the RPA on formation and cohesion (on r2SCAN's orbitals) run on CsCl-type FeSi finished: RPA cohesive energy = 4.62 eV/atom, formation energy from exact exchange plus RPA correlation (EXX+RPA) = -0.277 eV/atom [lab value: FeSi (P213): formation enthalpy = -76.9 kJ/mol (298 K)]
derived from r2SCAN and from AFQMC on cohesion (with the RPA's size correction) run on LiTlO2 (space group I4_1/amd, No. 141) finished: AFQMC cohesive energy density = 0.303 eV/Å³
r2SCAN+rVV10 run on LiSiBO4(101) surface (space group I-4, No. 82) (remark: may be polar) finished: E_surf = 1.42 J/m^2
r2SCAN+rVV10 run on CoGa2 (space group I4/mcm, No. 140) finished: formation energy per atom = -0.12 eV/atom
DFT (r2SCAN) run on NiRh4Si2(11-20) surface (space group R-3m, No. 166) finished: E_surf = 2.04 J/m^2
DFT (r2SCAN) run on La2Ni4Zn5 (space group Fmmm, No. 69) finished: B0 = 98 GPa
DFT (r2SCAN) run on MnNi3Ga (space group Immm), (100) surface finished: electron work function = 4.44 eV
DFT (r2SCAN) run on Nb2Cu2Be15 (space group R-3m, No. 166) finished: mean atomic volume = 9.2 Å3/atom
DFT (r2SCAN) run on Ba5Ru2O9(O2) (space group C2/c, No. 15), (110) face finished: E_surf = 0.79 J/m^2
r2SCAN+rVV10 run on ZnAlSbTe (space group Pmn2_1, No. 31) finished: net spin moment = 0.00 μB/atom
DFT (r2SCAN) run on ordered Mg0.75Hg0.25S (space group P-43m, No. 215) finished: density = 3.57 g/cm³, E_hull (compound itself excluded from the hull) = 32 meV/atom, cohesive energy (E_coh) = 3.45 eV/atom
DFT (r2SCAN) run on MoRu4Ga3 (space group Im-3m, No. 229) finished: net spin moment = 0.00 μB/atom
PBEsol+DMFT at 600 K with a fixed double counting run on ZrNbGa (space group P6_3/mmc, No. 194), double counting: fixed, bands: pbesol, kelvin: 600 finished: relative DMFT spectral weight of the magnetic ions at the poorer gap edge (taken as 0 for no gap or a gap set by a wide band) = 0.00 %
DFT (r2SCAN) run on Li5SbO5 (space group C2/m, No. 12) finished: formation energy per atom = -2.04 eV/atom
r2SCAN+rVV10 run on CaSbO2Cl (space group P21/m) finished: mean atomic volume = 18.7 Å3/atom
DFT (r2SCAN) run on Mg2SnN (space group P6_3/mmc, No. 194) finished: mean atomic volume = 16.9 Å3/atom
r2SCAN+rVV10 run on RbTe4 (space group Pbcm, No. 57) finished: net spin moment = 0.00 μB/atom
DFT (r2SCAN) run on Li5NbO5 (space group C2/m) finished: density = 3.24 g/cm³, E_hull (compound itself excluded from the hull) = 10 meV/atom, cohesive energy (E_coh) = 5.03 eV/atom
hybrid DFT (HSE06) run on O3-NaScO2 finished: calculated energy gap = 5.83 eV
DFT (r2SCAN) run on Gd2Fe2I (space group P6_3/mmc, No. 194) finished: rigidity modulus = 20 GPa, modulus of elasticity = 50 GPa
DFT (r2SCAN) run on ZrTa3N6 (space group P2_1/m, No. 11) finished: calculated energy gap = 0.00 eV
r2SCAN+U run on FeGa2O4 (space group Imma, No. 74) finished: maximum local magnetic moment = 3.44 Bohr magnetons, net magnetization = 0.00 T, ferromagnetic stabilization energy relative to the lowest competing magnetic order = -22 meV per magnetic atom
hybrid DFT (HSE06) run on GeSiON2 (space group Cm, No. 8) finished: calculated smallest direct band-gap energy Eg,dir = 5.26 eV, calculated band gap in the presence of spin-orbit coupling = 5.26 eV
r2SCAN+rVV10 run on ordered Cd0.8Zn0.2Te (space group R3m, No. 160) finished: net spin moment = 0.00 μB/atom